Crystal, Space group, Method, Perceptual lightness L*, Colour parameter a*, CIE b*, Metric chroma C*ab
BaGa4Pt2, Immm, DFT-r2SCAN, 79, 2, 14, 14